Ac1 F1 O31 Rb32 Ti7 [P1]
functional: r²SCANh
calculated band gap: 3.4 eV

Ge23 Hg4 [Pm$\bar{3}$n]
functional: HSE
calculated band gap: 1.0 eV

Al3 Cd2 Cu3 Se2 Te8 Zn2 [C2]
functional: DD-r²SCANH with spin-orbit coupling
calculated band gap: 1.7 eV

Hg1 Mg3 S1 Se3 [R3m]
functional: G0W0 with spin-orbit coupling
calculated band gap: 2.9 eV